Nb ad-cluster of 2 atoms on Co(0001), lowest form found, unreacted with the surface by RPBE (remark: the same calculation in r2SCAN+rVV10 missed its lab check) → island binding energy per atom with respect to well-separated adatoms (> 0 if bound) -0.02 eV, single-atom removal energy, referenced to an isolated adatom on the surface -0.05 eV, formation energy per atom with respect to bulk metal 1.17 eV, average binding energy per atom of the supported cluster, free-atom reference (positive = bound) 5.22 eV
Si0.5Ge0.5(100)-(2×1), with one H on each dimer atom, then modified (added HCl: 4.9 per nm²), recoil ejection of SiHCl2 from the surface, kick along the outward normal to the group SiHCl2 as a whole, which has 1 Si-Ge bond to the surface and whose Si lies 2.42 Å below the highest atom, 1.22 nm² cell at 0 K, one trajectory after a recoil of 2.918 eV by r²SCAN molecular dynamics (remark: may be off, as the trajectory didn't conserve energy well) → pull-back force on SiHCl2 at 22.79 fs 1.54 eV/Å, pull-back force on SiHCl2 at 49.19 fs 1.65 eV/Å, pull-back force on SiHCl2 at 82.19 fs 1.41 eV/Å, pull-back force on SiHCl2 at 132.79 fs 0.61 eV/Å, pull-back force on SiHCl2 at 220.79 fs 0.19 eV/Å, pull-back force on SiHCl2 at 352.79 fs 0.08 eV/Å
adsorbed niobium cluster of 3 atoms on clean monoclinic HfO2(-111), lowest form found, unreacted with the surface by PBEsol (remark: the same calculation in r2SCAN+rVV10 missed its lab check; the program warned about an electronic state) → average binding energy per atom of the supported cluster, free-atom reference (positive = bound) 5.37 eV
indium gallium oxide (amorphous, 1 In per 5 Ga), O atom (bonded to 4 Ga; 2.51 Å from the defect) at an O vacancy with two H 4.2 and 7.2 Å away (charge +2; as one H on metal and a hydroxyl; the missing O was bonded to 3 Ga; the metals nearest to the vacant site are Ga at 1.9 Å, Ga at 2.2 Å, Ga at 2.3 Å, Ga at 3.0 Å and Ga at 3.0 Å) by HSE06 on r²SCAN geometries (remark: such values missed their lab check; a learned potential made the glass) → ¹⁷O quadrupolar coupling constant C_Q -2.78 MHz
titanium-doped Hf0.5Zr0.5O2 in the polar Pca2_1 phase, Ti on 12.5% of cation sites, (001) film at +2% biaxial strain, one quasi-random Hf14Zr14Ti4O64 cell, uniform polarization reversal with oxygen crossing the cation planes, through Pbcm by PBEsol (remark: not checked against measurements) → polarization reversal barrier 145.2 meV per formula unit, energy difference between the reversed and initial states at fixed dopant positions 0.5 meV per formula unit, spontaneous polarisation along c, taken as half the switched charge 78.8 μC/cm²
Sb2Te3, recoiling Te atom, tetradymite structure, bonded to 3 Sb, 140-atom cell at 0 K, at r2SCAN+rVV10's lattice, kicked about 3° off [000-1], 121° from pointing at a bonded neighbour, on a line that passes 2.2 Å from the Sb atom 4.8 Å ahead, one trajectory after a recoil of 10.9 eV by HSE06 on r²SCAN geometries (remark: not checked against measurements) → stored energy E_stored of the displacement damage after structural relaxation 2.42 eV
splitting of H2* into 2 H* on Al-terminated RuAl(100) with I precoverage of 5.6 per nm², 1.07 nm² cell by rev-vdW-DF2 (remark: not checked against measurements; a stray imaginary mode, so a lower structure may lie near) → ΔE_rxn (species adsorbed separately) -0.34 eV
monolayer PbGeTe2 in the SnS structure, Ge and Te on top, Pb and Te at the bottom, in a form with no polar shift, on its own relaxed lattice by PBEsol (remark: not checked against measurements) → total energy minus that of the polar form 40.84 meV per 4-atom cell